Crystal, Space group, Case, Functional, Remark, Result
MoO12TeW2, P1, -, DFT-PBEsol, doubtful, c lattice constant 7.449 Å
Mg2TiGeO6, R3, "neutral Mg-on-Ge antisite, 40-atom cell, from the pure elements", DFT-PBE, -, E_form 1.93 eV
CGeSi2, P3m1, "neutral carbon-on-silicon antisite defect (3-fold site), 36-atom cell, from the pure elements", DFT-PBEsol, doubtful: it includes the strain energy of another functional's geometry, E_form 4.89 eV
AgCdLi2, F-43m, -, PET-OMAD-S (machine-learned potential), -, average volume per atom 16.9 A^3/atom
Co3O8Zn2, P63mc, "copper atom occupying a zinc lattice site (4-fold site), 1 in 4", WC, doubtful: it includes the strain energy of another functional's geometry, energy of substitution 2.02 eV
BiSbTe3, R3m, -, LDA (VWN), doubtful: the gap is so narrow that the bands may be crossed or inverted, computed Eg 0.04 eV
Mo4GaS8, F-43m, "(001) surface, 14.5 Å film", DFT-PBEsol, -, magnetic moment per atom 0.02 μB per atom
Ga3InN4, P3m1, "neutral nitrogen vacancy (site 3 of 4), 32-atom cell, from the pure elements", PET-OMat-S (machine-learned potential), -, E_form 2.73 eV